r²SCAN+rVV10 run on Lu2Ni2Al (Immm) finished: G-modulus = 47 GPa, elastic modulus (E) = 124 GPa
PBE0 run on Ca7ZnF16 (F-43m), no spin finished: calculated band gap E_g = 9.38 eV
r²SCAN+rVV10 run on AlN (aluminum nitride) (F-43m) finished: γ_(001) for the most stable termination = 4.183 J m-2
DFT-HSE06 run on YBiTe3 (R3m) finished: calculated band gap E_g = 1.45 eV
r²SCAN+rVV10 run on K4SnCl6 (R-3c) finished: formation energy = -1.99 eV per atom
DFT-r2SCAN run on Ni5Si2 (P4/mmm), (101) face, no spin finished: γ_surf = 2.15 J m-2
r²SCAN+rVV10 run on Hg2BeTe3 (Cmc2_1) finished: G-modulus = 20 GPa, elastic modulus (E) = 52 GPa
a hydrogen-like model (on r²SCAN+rVV10's band mass) run on ordered In0.875Al0.125As (F-43m), As monovacancy (V_As) (remark: a hydrogen-like estimate) finished: DD-RSH-CAM donor transition level below the conduction band minimum = 0.00 eV
DFT-HSE06 run on beta-NaFeO2-type cadmium germanium nitride finished: calculated smallest valence-to-conduction band separation at the same k-point = 2.27 eV, calculated SOC-corrected band gap = 2.26 eV
DFT-r2SCAN run on ζ-Cu10Sb3, (11-20) face finished: γ_surf = 0.65 J m-2
DFT-r2SCAN run on La2Ga2Ge (Cmcm) (remark: the magnetic order is undecided) finished: largest local moment = 0.17 μ_B, J_s = 0.00 T, unsigned degree of spin polarisation at E_F = 0.00 %, energy by which FM order is favored over the best competing order = -2 meV per magnetic atom
DFT-r2SCAN run on MgPd6Cu2 (P4_2/mnm) finished: density = 10.21 g cm⁻³, energy relative to the most stable decomposition products = 25 meV atom⁻¹, atomisation energy per atom = 4.04 eV per atom, DOS at E_F = 0.65 per eV per atom
band alignment in G0W0 (on r²SCAN's bands) run on TiGeO4 (P-42_1m), (110) face finished: ionization energy (G0W0) = 8.77 eV, EA (G0W0, most stable surface) = 5.26 eV
r²SCAN+DMFT at 600 K run on wolframite-type manganese molybdate (P2/c), double counting: following, kelvin: 600 finished: share of the density of states projected onto magnetic ions at the poorer gap edge in dynamical mean-field theory (0 if there is no gap or a wide band sets it) = 4 %
r²SCAN+U run on Bi16Ni7VO48 (C2/m) finished: volume per atom = 12.7 A^3/atom
DFT-PBEsol run on Ti6ZnSb (Pm-3), (201) surface finished: γ_surf = 1.95 J m-2
DFT-r2SCAN run on koutekite (Cu5As2) finished: density = 8.27 g cm⁻³, energy relative to the most stable decomposition products = 46 meV atom⁻¹, atomisation energy per atom = 3.55 eV per atom, DOS at E_F = 0.30 per eV per atom [experiment: Cu5As2 (koutekite, hexagonal, P63/mmc): density = 8.38 g/cm³ (calculated from unit cell, X-ray)]
r²SCAN+rVV10 run on ZrSiS (zirconium silicon sulfide) (P4/nmm), wavelength: 633, thickness: 10 finished: CIELAB b* = 3, chroma in the L*a*b* color space = 3, solar absorptance α_s (flat surface) = 54 %, visible light transmittance of a film 10 nm thick = 29 %, width of the photon-energy interval showing hyperbolic behaviour = 0.34 eV, reflectance contrast between polarisations at 633 nm = 2 points
DFT-r2SCAN run on Zr3O (P6322), (11-21) surface (remark: on the first side of (11−21), with the saddle 0.63 eV below the gas) finished: DFT-r2SCAN reaction barrier for NH3 dissociation starting from the free molecule and clean surface = 0.00 eV
DFT-r2SCAN run on NaAg7Cd4Ge4S16 (P1) finished: calculated band gap E_g = 1.16 eV
r²SCAN+rVV10 run on TiTaMo (C2/m) finished: volume per atom = 16.6 A^3/atom
r²SCAN+rVV10 run on Zr2NiAl3 (R-3m), (02-21) surface finished: γ_surf = 2.08 J m-2
DFT-r2SCAN run on Sr5Sn3 (I4/mcm) finished: density = 4.33 g cm⁻³, energy relative to the most stable decomposition products = 4 meV atom⁻¹, atomisation energy per atom = 3.10 eV per atom, DOS at E_F = 0.17 per eV per atom
r²SCAN+rVV10 run on La5IrPb2 (Pbam) finished: volume per atom = 32.2 A^3/atom